Simulation summary

Compound & Symmetry & Case & measured & Method & Remark & Surface formation energy [J/m^2] \\
\hline
CuF6KNi & F-43m & (100) slab & - & r2SCAN+U & - & 0.8 \\
As3Cd4Tl & R-3m & (0001) slab & - & r²SCAN & - & 0.2 \\
PtSi4Zr4 & Amm2 & (102) slab & - & r²SCAN & - & 2.1 \\
BFeRe2 & P6_3/mmc & (10-12) slab & - & r²SCAN & - & 2.3 \\
O7Se2Zn2 & P1 & (011) slab & - & r²SCAN & - & 0.5 \\
Al2B4Mn4O12Pt & I-42m & (112) slab & - & r2SCAN+U & - & 1.1 \\
NbWFe4 & P63mc & (11-23) surface & - & r²SCAN & - & 2.9 \\
Ba2Cu3O7Sr & Pmmm & (101) slab & - & r²SCAN & - & 0.9 \\
LaYO3 & R-3 & (0001) surface & - & r²SCAN & - & 1.0 \\
AsB3P2 & Imm2 & (132) slab & - & r2SCAN+rVV10 & - & 2.1 \\
C2O6RbSc & C2/c & (11-1) slab & - & r²SCAN & - & 0.5 \\
Co2Mg3Ru & P-3m1 & (10-11) slab & - & r²SCAN & perhaps lowered by a distortion & 1.2 \\
Mn2CoBe & P42/mnm & (310) surface & - & r²SCAN & - & 2.2 \\
Al3Nb15Sn2 & P4_2/m & (111) slab & - & r²SCAN & - & 2.2 \\
GeMn2Na2O5 & Pnma & (100) slab & - & r²SCAN & - & 0.2 \\
BaSbTe3 & P212121 & (101) surface & - & r²SCAN & - & 0.3 \\
LiLaGe & P63mc & (20-21) surface & - & r²SCAN & perhaps lowered by a distortion & 1.0 \\
CuLu3O6 & Ibca & (111) slab & - & r2SCAN+U & - & 1.1 \\
AsMgNi & Pnma & (100) slab, spin polarisation off & - & r²SCAN & - & 1.0 \\
NiAs-type TeV & - & (10-12) slab & - & r2SCAN+rVV10 & - & 0.9 \\
Al2O3 & Cc & (001) slab & Al2O3 (phase not stated): mean surface energy = 0.905 J/m² (polycrystal) & r²SCAN & - & 1.5 \\
L12 MnPt3 & Pm-3m & (111) surface & - & r²SCAN & - & 1.8 \\
CCr6N3 & R3 & (10-14) slab, spin polarisation off & - & GGA-PBEsol & - & 2.6 \\
fluorite-type NiSi2 & - & (331) slab, spin polarisation off & - & r²SCAN & - & 1.2 \\
Ag3CuTeS & I41md & (112) surface & - & r2SCAN+rVV10 & may be polar & 0.4 \\
GeS2 & I-42d & (112) slab & - & r²SCAN & - & 0.5 \\
BHfOs3 & Pm-3m & (110) slab & - & GGA-PBEsol & - & 3.2 \\
KLiMg2Sb2 & P-3m1 & (0001) surface & - & r²SCAN & - & 0.1 \\
VWFe6 & P-6m2 & (21-30) surface & - & r²SCAN & - & 2.4 \\
Al3O7V & C2 & (10-1) slab & - & r²SCAN & - & 1.2 \\
CeMgN3Sc & Imm2 & (101) slab & - & r²SCAN & may be polar & 1.3 \\
ordered Hf0.5Ti0.5Mn2 & R3m & (01-12) slab & - & r²SCAN & - & 2.3 \\